First-principles data

LiPaSe$_4$Ti (Imma) by r²SCAN+rVV10 => EFG V$_{zz}$ (Li) -0.08 ×10²¹ V/m², EFG asymmetry (Li) 0.07, Li NQCC (absolute value) 0.074 MHz, maximum lithium nuclear quadrupole resonance (NQR) frequency 0.037 MHz, EFG V$_{zz}$ (Ti) -3.20 ×10²¹ V/m², EFG asymmetry (Ti) 0.65
AgBiCr2O8 (I-4) by r2SCAN meta-GGA => EFG V$_{zz}$ (Ag) -1.44 ×10²¹ V/m², EFG asymmetry (Ag) 0.00, EFG V$_{zz}$ (Bi) 0.05 ×10²¹ V/m², EFG asymmetry (Bi) 0.00, Bi NQCC (absolute value) 0.506 MHz, maximum bismuth nuclear quadrupole resonance (NQR) frequency 0.084 MHz
F$_6$KTlZr (P$\bar{3}$1c) by r2SCAN meta-GGA => EFG V$_{zz}$ (K) 1.67 ×10²¹ V/m², EFG asymmetry (K) 0.00, K NQCC (absolute value) 2.43 MHz, maximum potassium nuclear quadrupole resonance (NQR) frequency 1.21 MHz, EFG V$_{zz}$ (Tl) 5.94 ×10²¹ V/m², EFG asymmetry (Tl) 0.00
Sc$_5$Si$_2$Sn$_2$ (Cmce) by r2SCAN meta-GGA => EFG V$_{zz}$ (Sn) 15.4 ×10²¹ V/m², EFG asymmetry (Sn) 0.38, EFG V$_{zz}$ (Si) 2.62 ×10²¹ V/m², EFG asymmetry (Si) 0.31
GaNOZn (Pmc2$_1$) by r2SCAN meta-GGA => EFG V$_{zz}$ (N) 1.40 ×10²¹ V/m², EFG asymmetry (N) 0.79, N NQCC (absolute value) 0.692 MHz, maximum nitrogen nuclear quadrupole resonance (NQR) frequency 0.655 MHz
Cs2VSeS2 (C2/m) by r²SCAN+rVV10 => EFG V$_{zz}$ (V) 6.16 ×10²¹ V/m², EFG asymmetry (V) 0.56, V NQCC (absolute value) 7.75 MHz, maximum vanadium nuclear quadrupole resonance (NQR) frequency 1.61 MHz, EFG V$_{zz}$ (Se) -3.56 ×10²¹ V/m², EFG asymmetry (Se) 0.49
KNaOsO4 (I-4) by r2SCAN meta-GGA => EFG V$_{zz}$ (K) 0.65 ×10²¹ V/m², EFG asymmetry (K) 0.00, K NQCC (absolute value) 0.946 MHz, maximum potassium nuclear quadrupole resonance (NQR) frequency 0.473 MHz, EFG V$_{zz}$ (Na) 0.31 ×10²¹ V/m², EFG asymmetry (Na) 0.00
CaZn$_5$ (P6/mmm) by r2SCAN meta-GGA => EFG V$_{zz}$ (Ca) 0.88 ×10²¹ V/m², EFG asymmetry (Ca) 0.00, Ca NQCC (absolute value) 0.870 MHz, maximum calcium nuclear quadrupole resonance (NQR) frequency 0.186 MHz
GeP$_2$Sc$_4$ (Cmcm) by r2SCAN meta-GGA => EFG V$_{zz}$ (Ge) 6.63 ×10²¹ V/m², EFG asymmetry (Ge) 0.88, Ge NQCC (absolute value) 31.4 MHz, maximum germanium nuclear quadrupole resonance (NQR) frequency 4.90 MHz, EFG V$_{zz}$ (P) -0.75 ×10²¹ V/m², EFG asymmetry (P) 0.28
C14 Laves phase TaV$_2$ by r2SCAN meta-GGA => EFG V$_{zz}$ (Ta) 4.41 ×10²¹ V/m², EFG asymmetry (Ta) 0.00, Ta NQCC (absolute value) 338 MHz, maximum tantalum nuclear quadrupole resonance (NQR) frequency 72.5 MHz
RhY$_2$ (Pnma) by r2SCAN meta-GGA => EFG V$_{zz}$ (Rh) 5.81 ×10²¹ V/m², EFG asymmetry (Rh) 0.51
FrO$_4$Re (I4$_1$/a) by r2SCAN meta-GGA => EFG V$_{zz}$ (O) 2.58 ×10²¹ V/m², EFG asymmetry (O) 0.06, O NQCC (absolute value) 1.59 MHz, maximum oxygen nuclear quadrupole resonance (NQR) frequency 0.478 MHz
GeIn$_7$O$_8$Pt (F$\bar{4}$3m) by r2SCAN meta-GGA => EFG V$_{zz}$ (Pt) 0.00 ×10²¹ V/m², EFG V$_{zz}$ (Ge) 0.00 ×10²¹ V/m²
AgMgGe2O6 (C2/c) by r2SCAN meta-GGA => EFG V$_{zz}$ (Ge) -9.59 ×10²¹ V/m², EFG asymmetry (Ge) 0.61, Ge NQCC (absolute value) 45.4 MHz, maximum germanium nuclear quadrupole resonance (NQR) frequency 7.34 MHz
dolomite-type B$_2$BaO$_6$Ti by r2SCAN meta-GGA => EFG V$_{zz}$ (O) -5.78 ×10²¹ V/m², EFG asymmetry (O) 0.96, O NQCC (absolute value) 3.58 MHz, maximum oxygen nuclear quadrupole resonance (NQR) frequency 0.953 MHz
F$_4$H$_2$Hg (Fddd) by r2SCAN meta-GGA => EFG V$_{zz}$ (H) 0.84 ×10²¹ V/m², EFG asymmetry (H) 0.00, H NQCC (absolute value) 0.058 MHz, maximum hydrogen nuclear quadrupole resonance (NQR) frequency 0.043 MHz, EFG V$_{zz}$ (F) 10.6 ×10²¹ V/m², EFG asymmetry (F) 0.94
Ga$_2$Ni$_3$Tb (P6/mmm) by r2SCAN meta-GGA => EFG V$_{zz}$ (Ga) -8.76 ×10²¹ V/m², EFG asymmetry (Ga) 0.56, Ga NQCC (absolute value) 36.2 MHz, maximum gallium nuclear quadrupole resonance (NQR) frequency 19.0 MHz
Cr$_3$Cu$_2$MnS$_8$ (Pmna) by r2SCAN meta-GGA => EFG V$_{zz}$ (Cu) 0.86 ×10²¹ V/m², EFG asymmetry (Cu) 0.30, Cu NQCC (absolute value) 4.59 MHz, maximum copper nuclear quadrupole resonance (NQR) frequency 2.33 MHz, EFG V$_{zz}$ (Mn) -0.55 ×10²¹ V/m², EFG asymmetry (Mn) 0.37
CsAg2Br2Cl (Cmcm) by r²SCAN+rVV10 => EFG V$_{zz}$ (Br) 18.9 ×10²¹ V/m², EFG asymmetry (Br) 0.77, Br NQCC (absolute value) 141 MHz, maximum bromine nuclear quadrupole resonance (NQR) frequency 77.3 MHz, EFG V$_{zz}$ (Cl) 4.42 ×10²¹ V/m², EFG asymmetry (Cl) 0.45
Cs2TlBr3 (C2/m) by r²SCAN+rVV10 => EFG V$_{zz}$ (Tl) 1.18 ×10²¹ V/m², EFG asymmetry (Tl) 0.39
TlCaBiI6 (P312) by r²SCAN+rVV10 => EFG V$_{zz}$ (Bi) -0.55 ×10²¹ V/m², EFG asymmetry (Bi) 0.00, Bi NQCC (absolute value) 5.65 MHz, maximum bismuth nuclear quadrupole resonance (NQR) frequency 0.942 MHz, EFG V$_{zz}$ (I) 34.0 ×10²¹ V/m², EFG asymmetry (I) 0.60
BaGeNi (Pnma) by r2SCAN meta-GGA => EFG V$_{zz}$ (Ba) -7.72 ×10²¹ V/m², EFG asymmetry (Ba) 0.69, Ba NQCC (absolute value) 44.1 MHz, maximum barium nuclear quadrupole resonance (NQR) frequency 23.7 MHz, EFG V$_{zz}$ (Ni) -2.87 ×10²¹ V/m², EFG asymmetry (Ni) 0.43
Rb2PuCl5 (Pnma) by r²SCAN+U => EFG V$_{zz}$ (Rb) -1.99 ×10²¹ V/m², EFG asymmetry (Rb) 0.99, Rb NQCC (absolute value) 6.43 MHz, maximum rubidium nuclear quadrupole resonance (NQR) frequency 3.70 MHz
I$_5$SiY$_4$ (C2/m) by r²SCAN+rVV10 => EFG V$_{zz}$ (Si) 0.71 ×10²¹ V/m², EFG asymmetry (Si) 0.75
ClHg$_2$In (Cmcm) by r²SCAN+rVV10 => EFG V$_{zz}$ (In) -7.48 ×10²¹ V/m², EFG asymmetry (In) 0.06, In NQCC (absolute value) 140 MHz, maximum indium nuclear quadrupole resonance (NQR) frequency 23.3 MHz, EFG V$_{zz}$ (Cl) -0.69 ×10²¹ V/m², EFG asymmetry (Cl) 0.95
MgO$_6$RhSr$_2$ (I4/m) by r2SCAN meta-GGA => EFG V$_{zz}$ (Sr) -2.76 ×10²¹ V/m², EFG asymmetry (Sr) 0.00, Sr NQCC (absolute value) 20.3 MHz, maximum strontium nuclear quadrupole resonance (NQR) frequency 3.39 MHz, EFG V$_{zz}$ (Mg) 0.161 ×10²¹ V/m², EFG asymmetry (Mg) 0.01
Ba$_4$FeO$_{10}$Ti$_2$ (Cmce) by r²SCAN+U => EFG V$_{zz}$ (Fe) 14.4 ×10²¹ V/m², EFG asymmetry (Fe) 0.22, EFG V$_{zz}$ (Ti) -0.30 ×10²¹ V/m², EFG asymmetry (Ti) 0.91, Ti NQCC (absolute value) 1.81 MHz, maximum titanium nuclear quadrupole resonance (NQR) frequency 0.353 MHz
C$_4$H$_{10}$N$_2$ (P2$_1$/c) by r²SCAN+rVV10 => EFG V$_{zz}$ (N) -9.65 ×10²¹ V/m², EFG asymmetry (N) 0.31, N NQCC (absolute value) 4.77 MHz, maximum nitrogen nuclear quadrupole resonance (NQR) frequency 3.94 MHz
BaH$_6$Ni (R$\bar{3}$m) by r2SCAN meta-GGA => EFG V$_{zz}$ (Ba) 4.23 ×10²¹ V/m², EFG asymmetry (Ba) 0.00, Ba NQCC (absolute value) 24.1 MHz, maximum barium nuclear quadrupole resonance (NQR) frequency 12.1 MHz, EFG V$_{zz}$ (Ni) -1.74 ×10²¹ V/m², EFG asymmetry (Ni) 0.00
europium beryllium phosphide EuBe2P2 (P-3m1) by r2SCAN meta-GGA => EFG V$_{zz}$ (Eu) -5.74 ×10²¹ V/m², EFG asymmetry (Eu) 0.00, Eu NQCC (absolute value) 125 MHz, maximum europium nuclear quadrupole resonance (NQR) frequency 37.6 MHz, EFG V$_{zz}$ (Be) 0.00 ×10²¹ V/m², EFG V$_{zz}$ (P) -0.69 ×10²¹ V/m²
CeCs$_3$Se$_8$Y$_3$ (R$\bar{3}$m) by r²SCAN+rVV10 => EFG V$_{zz}$ (Y) 1.50 ×10²¹ V/m², EFG asymmetry (Y) 0.15
Nb$_2$Pd$_9$Te (P4/mmm) by r2SCAN meta-GGA => EFG V$_{zz}$ (Nb) 1.17 ×10²¹ V/m², EFG asymmetry (Nb) 0.00, Nb NQCC (absolute value) 9.02 MHz, maximum niobium nuclear quadrupole resonance (NQR) frequency 1.50 MHz, EFG V$_{zz}$ (Te) 2.53 ×10²¹ V/m², EFG asymmetry (Te) 0.00